With RPBE on r2SCAN+rVV10 geometries, we obtain for single Cr atom on freestanding GaS monolayer with one S vacancy in the top S layer (remark: not checked against measurements; a trap on the path costs more to leave; from below, a trap on the path costs more to leave) a barrier to pass through the sheet from where it lands (from above) of 2.01 eV and a barrier to pass through the sheet from where it lands (from below) of 1.29 eV.